Calculated properties

Q: What does r2SCAN molecular dynamics give for one impact of a neutral 50 eV Ar atom on adsorbate-free TiN(100) (incident at 75° from the normal, on a line that passes 1.24 Å from N at the top and 1.97 Å from Ti 0.2 Å below the top, slab at 0 K, depths below the host's highest atom, negative above it) (remark: one trajectory, not a mean)?
A: The distance from the projectile to the nearest atom at 153.2 fs is 4.56 Å.

Task: estimate the r2SCAN molecular dynamics result for one impact of a neutral 50 eV Ar atom on α-quartz SiO2(0001) with 9.7 geminal silanols per nm², after 9.7 exchanges per nm² of OH for F (incident along the normal, on a line that passes 1.19 Å from F 1.3 Å above the top and 1.39 Å from Si at the top, slab at 0 K, depths below the host's highest atom, negative above it) (remark: one trajectory, not a mean).
Answer: distance from the projectile to the nearest atom at 378.8 fs 3.71 Å

Task: estimate the r2SCAN molecular dynamics result for one impact of a neutral 15 eV Ar atom on bare Ge(100) p(2x2) slab with tilted dimers (normal incidence, impact parameter 1.00 Å to Ge (1.6 Å below the top) and 1.57 Å to another Ge (3.0 Å below the top), slab at 0 K, depths below the host's highest atom, negative above it) (remark: one trajectory, not a mean).
Answer: distance from the projectile to the nearest atom at 44 fs 1.92 Å, distance from the projectile to the nearest atom at 56.1 fs 2.48 Å, distance from the projectile to the nearest atom at 79.5 fs 2.43 Å, distance from the projectile to the nearest atom at 135.7 fs 2.70 Å, distance from the projectile to the nearest atom at 180.7 fs 3.36 Å and distance from the projectile to the nearest atom at 210.6 fs 4.04 Å

Q: What does r2SCAN molecular dynamics give for one impact of a neutral 25 eV Ar atom on rearranged form of bare monoclinic HfO2(001) (incident along the normal, on a line that passes 1.65 Å from O 0.1 Å below the top and 1.17 Å from O 1.7 Å below the top, slab at 0 K, depths below the host's highest atom, negative above it) (remark: one trajectory, not a mean)?
A: The distance from the projectile to the nearest atom at 1.2 fs is 3.37 Å, the distance from the projectile to the nearest atom at 7.1 fs is 2.82 Å, the distance from the projectile to the nearest atom at 13 fs is 2.34 Å, the distance from the projectile to the nearest atom at 19 fs is 2.03 Å, the distance from the projectile to the nearest atom at 25.2 fs is 2.05 Å and the distance from the projectile to the nearest atom at 31.8 fs is 1.87 Å.

Q: What does r2SCAN molecular dynamics give for one impact of a neutral 25 eV H atom on monolayer of WS2 (incident along the normal, on a line that passes 0.49 Å from S at the top and 1.42 Å from W 1.6 Å below the top, slab at 0 K, depths below the host's highest atom, negative above it) (remark: the pseudopotentials make the closest collision's repulsion too low; one trajectory, not a mean)?
A: The distance from the projectile to the nearest atom at 0.1 fs is 3.00 Å, the distance from the projectile to the nearest atom at 1 fs is 2.38 Å, the distance from the projectile to the nearest atom at 2 fs is 1.77 Å, the distance from the projectile to the nearest atom at 2.9 fs is 1.18 Å, the distance from the projectile to the nearest atom at 4.1 fs is 0.79 Å and the distance from the projectile to the nearest atom at 5.2 fs is 1.34 Å.

Task: estimate the r2SCAN molecular dynamics result for one impact of a neutral 5 eV H atom on rearranged form of amorphous Al2O3 with F (incident along the normal, on a line that passes 1.32 Å from F 0.7 Å above the top and 1.45 Å from Al 0.5 Å below the top, slab at 0 K, depths below the host's highest atom, negative above it) (remark: one trajectory, not a mean; a learned potential made the glass).
Answer: distance from the projectile to the nearest atom at 0.3 fs 2.85 Å, distance from the projectile to the nearest atom at 2.3 fs 2.31 Å, distance from the projectile to the nearest atom at 4.4 fs 1.83 Å, distance from the projectile to the nearest atom at 6.4 fs 1.50 Å, distance from the projectile to the nearest atom at 8.6 fs 1.43 Å and distance from the projectile to the nearest atom at 10.8 fs 1.50 Å

Q: What does r2SCAN molecular dynamics give for one impact of a neutral 50 eV Ar atom on Br-Si(100)(2×1) with one Si-Br bond on each dimer atom (tilted 55° from normal incidence, impact parameter 1.80 Å relative to Br 2.1 Å above the top and 1.84 Å relative to Br 2.1 Å above the top, 0 K, depth referenced to the highest host atom (negative above)) (remark: one trajectory, not a mean)?
A: The distance from the projectile to the nearest atom at 0.8 fs is 3.91 Å, the distance from the projectile to the nearest atom at 5 fs is 3.68 Å, the distance from the projectile to the nearest atom at 9.2 fs is 3.55 Å, the distance from the projectile to the nearest atom at 13.4 fs is 3.54 Å, the distance from the projectile to the nearest atom at 17.6 fs is 3.20 Å and the distance from the projectile to the nearest atom at 21.8 fs is 2.71 Å.

Task: estimate the r2SCAN molecular dynamics result for one impact of a neutral 25 eV C atom on reconstructed clean β-Si3N4(0001) (θ = 0° from the surface normal, impact parameter b = 1.78 Å (N, depth 0.8 Å) and 0.46 Å (Si, depth 1.9 Å), T_slab = 0 K, depth = 0 at the topmost host atom, negative above) (remark: one trajectory, not a mean).
Answer: distance from the projectile to the nearest atom at 0.4 fs 3.10 Å, distance from the projectile to the nearest atom at 3.6 fs 2.60 Å, distance from the projectile to the nearest atom at 6.7 fs 2.18 Å, distance from the projectile to the nearest atom at 9.8 fs 1.79 Å, distance from the projectile to the nearest atom at 13.4 fs 1.20 Å and distance from the projectile to the nearest atom at 14.5 fs 1.18 Å

Task: estimate the r2SCAN molecular dynamics result for one impact of a neutral 15 eV Ar atom on Mo(110)-(2×1)-O, 0.5 ML O in threefold hollow sites (θ = 0°, aim point 0.1 Å from the topmost Mo atom, impact parameters 1.77 Å to O at 1.1 Å above the top and 1.78 Å to O at 1.1 Å above the top, T = 0 K, depth positive below the host's topmost atom and negative above) (remark: one trajectory, not a mean).
Answer: distance from the projectile to the nearest atom at 64.5 fs 2.90 Å, distance from the projectile to the nearest atom at 77.2 fs 3.04 Å, distance from the projectile to the nearest atom at 89.8 fs 3.05 Å, distance from the projectile to the nearest atom at 115 fs 3.41 Å and distance from the projectile to the nearest atom at 127.5 fs 3.78 Å

Q: What does r2SCAN molecular dynamics give for one impact of a neutral 75 eV Ar atom on clean Ru(0001) surface (incidence: normal, aim offset: 0.1 Å from center of widest top-layer gap, impact parameters: 1.46 Å (Ru, top) and 1.58 Å (Ru, top), slab: 0 K, depth origin: highest host atom (negative = above)) (remark: one trajectory, not a mean)?
A: The distance from the projectile to the nearest atom at 22.5 fs is 1.61 Å, the distance from the projectile to the nearest atom at 27.3 fs is 1.45 Å, the distance from the projectile to the nearest atom at 30.5 fs is 1.29 Å, the distance from the projectile to the nearest atom at 40 fs is 1.97 Å, the distance from the projectile to the nearest atom at 62.2 fs is 2.50 Å and the distance from the projectile to the nearest atom at 92.5 fs is 3.33 Å.